Calculated properties

Task: estimate the r2SCAN result for LaNi4Ga (Cmmm, No. 65).
Answer: reflectance at 450 nm 53 %, reflectance at 550 nm 61 %, reflectance at 633 nm 62 % and reflectance at 650 nm 63 %

Q: What does r2SCAN give for Ti2NbSi2 (P4/mbm, No. 127)?
A: The reflectance at 450 nm is 48 %, the reflectance at 550 nm is 50 %, the reflectance at 633 nm is 50 % and the reflectance at 650 nm is 50 %.

Q: What does r2SCAN give for La2ScIr4Ga3 (P-4m2, No. 115)?
A: The reflectance at 450 nm is 51 %, the reflectance at 550 nm is 50 %, the reflectance at 633 nm is 49 % and the reflectance at 650 nm is 50 %.

Q: What does r2SCAN give for Y3CBiN (P-3m1, No. 164)?
A: The reflectance at 450 nm is 37 %, the reflectance at 550 nm is 42 %, the reflectance at 633 nm is 46 % and the reflectance at 650 nm is 47 %.

Q: What does r2SCAN give for CaMg2In4 (I4/mmm, No. 139)?
A: The reflectance at 450 nm is 71 %, the reflectance at 550 nm is 70 %, the reflectance at 633 nm is 69 % and the reflectance at 650 nm is 68 %.

Q: What does r2SCAN give for Ba3In3Ga8 (Immm, No. 71)?
A: The reflectance at 450 nm is 64 %, the reflectance at 550 nm is 61 %, the reflectance at 633 nm is 62 % and the reflectance at 650 nm is 62 %.

Q: What does r2SCAN give for YPt6In (P4/mmm, No. 123)?
A: The reflectance at 450 nm is 64 %, the reflectance at 550 nm is 58 %, the reflectance at 633 nm is 56 % and the reflectance at 650 nm is 56 %.

Task: estimate the r2SCAN+rVV10 result for Y6Sb2TeSe3 (C2/m).
Answer: reflectance at 450 nm 27 %, reflectance at 550 nm 25 %, reflectance at 633 nm 23 % and reflectance at 650 nm 24 %